Computed values

According to PBEsol, tetragonal SnPbSe$_{2}$ (P4/mmm) (remark: doubtful: the cell and its end members may not have kept one structure) has an energy of mixing from SnSe and PbSe in the Fm-3m structure of 5.425 meV/atom.